pristine Cu(100) after an uptake of 1.0 Cl atoms nm⁻², recoil ejection of CuCl from the surface, whole CuCl group kicked away from the surface along its normal, ligands shared with neighbours included, 8 Cu-Cu and 3 Cl-Cu surface bonds, Cu 1.67 Å below the topmost atom, 1.01 nm² slab cell at 0 K, single trajectory, 5.193 eV recoil by r2SCAN molecular dynamics → force pulling the CuCl back (at 16.71 fs) 1.89 eV/Å, force pulling the CuCl back (at 34.89 fs) 1.88 eV/Å, force pulling the CuCl back (at 54.19 fs) 1.65 eV/Å, force pulling the CuCl back (at 80.81 fs) 1.18 eV/Å, force pulling the CuCl back (at 107.09 fs) 1.12 eV/Å, force pulling the CuCl back (at 142.27 fs) 0.90 eV/Å